DFT results

Ga<sub>3</sub>AlO<sub>6</sub> [R32, rhombohedral] (R32 order with 38% unlike pairs) was studied in DFT-LDA (remark: doubtful: it includes the strain energy of another functional's geometry), where its energy difference ΔE with respect to the R3 ordered configuration equals 3.055 meV/atom. Within MACE-MPA-0 (machine-learned potential), Ta<sub>3</sub>Nb<sub>2</sub>P<sub>5</sub> [Cm, monoclinic] (remark: without LO-TO splitting) is found to have an ω<sub>max</sub>(Γ) of 262 cm⁻¹. Within DFT (PBE), InAuSb<sub>2</sub> [C2/m, monoclinic] is found to have a calculated electronic band gap of 0.00 eV. h-BN (+1.6% uniaxial strain along [11-20]) was studied in DFT (PBEsol) (remark: doubtful), where its hole effective mass m<sub>h</sub>* harmonically averaged over directions equals 0.990 m₀. Within LAK, HfZrNbN<sub>3</sub> [P-3m1, trigonal] is found to have a calculated electronic band gap of 0.00 eV. Within HSE06@PBE, Na2TaNbO6 [R3] is found to have a calculated electronic band gap of 4.50 eV. cubic perovskite PbGeO<sub>3</sub> was studied in HSE06 hybrid DFT, where its calculated electronic band gap equals 0.92 eV. Measurements on PbGeO3 (phase not stated) find an optical gap of 3.94 eV (powder, nanostructure, flower-like microstructures of nanorods 100-300 nm wide, optical absorption edge). NbWO<sub>4</sub> [P-3m1, trigonal] was studied in SCAN (remark: doubtful), where its DOS within ~0.4 eV of E<sub>F</sub> equals 0.311 states/eV per atom. Within DFT (PBEsol), Pb<sub>2</sub>ZrSnO<sub>6</sub> [P4mm, tetragonal] (-1% biaxial strain in the (110) plane) is found to have a strain along the (110) plane normal of 0.800 %. Nb<sub>3</sub>MoRu<sub>5</sub>Co<sub>3</sub> [Pmm2, orthorhombic] (+2% uniaxial strain along [001]) was studied in WC, where its DOS within ~0.4 eV of E<sub>F</sub> equals 1.065 states/eV per atom. CoFe [Amm2] (-1.2% biaxial strain in the (100) plane) was studied in DFT (PBEsol) (remark: doubtful), where its strain energy equals 4.474 meV/atom. HfTa<sub>4</sub>NbC<sub>6</sub> [P3m1, trigonal] (+2.4% uniaxial strain along [11-20]) was studied in r2SCAN meta-GGA, where its DOS within ~0.4 eV of E<sub>F</sub> equals 0.290 states/eV per atom. RuO2 [P42/mnm] was studied in r2SCAN meta-GGA (remark: without LO-TO splitting), where its ω<sub>max</sub>(Γ) equals 711 cm⁻¹. As measured, it has a highest zone-centre phonon of 716 cm⁻¹ (rutile, single crystal, B2g, highest of Raman-active modes only, Raman scattering). thenardite (Na<sub>2</sub>SO<sub>4</sub>) was studied in DFT (PBE), where its calculated direct gap E<sub>g</sub>,dir equals 5.006 eV. Sr2HfZrO6 [I4/m] (+1.6% biaxial strain in the (001) plane, other dimensions held) was studied in DFT (PBEsol), where its nearest-neighbor distance averaged over all atoms equals 2.190 Å, its min. Zr–1NN distance equals 2.082 Å and its longest center-to-vertex distance in the Zr coordination polyhedron equals 2.112 Å. WMoO<sub>6</sub> [P4/mmm, tetragonal] was studied in PET-OMAD-S (machine-learned potential), where its min. optical phonon freq. at Γ (imag. as negative) equals -289.7 cm⁻¹.